DFT results

Formula & System & Theory & Remark & Result \\
\hline
an O vacancy with 2 N in place of 2 O beside it near the interface of amorphous SiO2 on amorphous InGaZnO4 & 0.3 Å into the amorphous SiO2 from interface 1 & TASK & one site in one model; one charge is only metastable; involves a charge at which two N have bonded as N2 or its anion; the defect moves or rebonds away from this site; includes a wider rearrangement of the stack; an unsure charge correction; the same calculation in HSE06 missed its lab check & (+5/+4) charge transition level above the VBM of amorphous InGaZnO$_{4}$ -0.04 eV \\
V_O near the a-Al$_{2}$O$_{3}$/a-InGaZnO$_{4}$ interface & 0.4 Å into the amorphous Al2O3 from interface 2 & HISS & one site in one model; a metastable level in HSE06; includes a wider rearrangement of the stack; the same calculation in HSE06 missed its lab check & (+1/0) charge transition level above the VBM of amorphous InGaZnO$_{4}$ 2.84 eV \\